Calculated properties

Within PET-OMAD-S (machine-learned potential), the (001) surface of FeNiSi2 (space group P21) (8.9 Å film) is found to have a surface energy γ of 2.89 J/m².
The (110) surface of cubic lithium (space group Im-3m, #229) (12.1 Å film) was studied in PBE, where its surface energy γ equals 0.50 J/m².